First-principles data

According to r²SCAN+D3(BJ), Al4In2As5P [P3m1] has a hole mass (harmonic mean over directions) of 0.265 m_e. At the DFT (r2SCAN) level, SnZrSi2O8 [I-4] (remark: doubtful) shows a hole mass (harmonic mean over directions) of 1.706 m_e. At the DFT-PBEsol level, Cd4S3Se [Pm] (+1.5% shear strain between [100] and [001]) shows a hole mass (harmonic mean over directions) of 0.274 m_e, an energy relative to the unstrained cell of 0.263 meV/atom and a shear stress of 0.214 GPa. At the r²SCAN+SOC level, Ga3LuC3 [Cc] shows a hole mass (harmonic mean over directions) of 0.886 m_e. According to PBEsol+D3(BJ), ordered Sr0.5Ca0.5AgO2 [C2/m] has a hole mass (harmonic mean over directions) of 0.887 m_e. According to MS1, ordered In0.2Al0.8As0.2P0.2Sb0.6 [P1] (P1 atomic arrangement with 80% mixed pairs) (remark: doubtful) has a hole mass (harmonic mean over directions) of 0.232 m_e. At the mBEEF level, SrHOF [P6_3mc] (remark: doubtful) shows a hole mass (harmonic mean over directions) of 7.548 m_e. According to DFT (LDA), ordered MgPbP1.5As0.5 [C2] (remark: doubtful: the gap is so narrow that the bands may be inverted) has a hole mass (harmonic mean over directions) of 0.107 m_e. According to rev-vdW-DF2, oxygen difluoride [Pnma] (under 8 GPa pressure) (remark: doubtful) has a hole mass (harmonic mean over directions) of 3.339 m_e. According to r²SCAN+D3(BJ), PN2Br5 [P1] (remark: doubtful) has a hole mass (harmonic mean over directions) of 1.836 m_e. At the DFT (r2SCAN) level, ordered Ga0.875Al0.125P0.5As0.5 [R3m] shows a hole mass (harmonic mean over directions) of 0.201 m_e. According to LAK, MgHg2PbTe4 [R3m] has a hole mass (harmonic mean over directions) of 0.187 m_e. At the rVV10 level, C10H6Cl6N2O2 [P-1] (remark: doubtful) shows a hole mass (harmonic mean over directions) of 4.883 m_e. According to r²SCAN+D3(BJ), CH2Br2 [C2/c] (remark: doubtful) has a hole mass (harmonic mean over directions) of 3.428 m_e. At the DFT (r2SCAN) level, Ba3MoO6 [C2/m] (+2.25% shear strain between [100] and [010]) shows a hole mass (harmonic mean over directions) of 1.865 m_e, an energy relative to the unstrained cell of 0.211 meV/atom and a shear stress of 0.189 GPa. At the DFT (r2SCAN) level, C10H6N4O4 [Fmmm] shows a hole mass (harmonic mean over directions) of 1.803 m_e. At the DFT (r2SCAN) level, bismuth(III) sulfide [P31c] (under biaxial strain of -0.8% in the (0001) plane) (remark: doubtful) shows a hole mass (harmonic mean over directions) of 0.624 m_e. According to DFT (r2SCAN), MoCaSrO5 [P1] (remark: doubtful) has a hole mass (harmonic mean over directions) of 2.992 m_e. At the DFT (LDA) level, Li8Se3SO16 [P2] (remark: doubtful) shows a hole mass (harmonic mean over directions) of 6.278 m_e. According to DFT (LDA), GaNaSTe [Ima2] (under 4.5 GPa pressure) has a hole mass (harmonic mean over directions) of 0.679 m_e. According to DFT-PBEsol, orthorhombic barium disilicide [Pnma] (under biaxial strain of +0.75% in the (010) plane) has a hole mass (harmonic mean over directions) of 0.461 m_e, an energy relative to the unstrained cell of 0.597 meV/atom and a mean in-plane stress, positive in tension of 0.459 GPa. At the DFT-PBEsol level, ordered Ba2CaSn0.5Ge0.5Te4 [C2/m] (remark: doubtful) shows a hole mass (harmonic mean over directions) of 0.695 m_e. According to TM, PbCa3Se4 [I4/mmm] has a hole mass (harmonic mean over directions) of 0.202 m_e. At the rev-vdW-DF2 level, magnesium scandium sulfide [R-3m] (under +1.8% shear between [11-20] and [1-100]) shows a hole mass (harmonic mean over directions) of 2.013 m_e, an energy relative to the unstrained cell of 0.344 meV/atom and a shear stress of 0.257 GPa.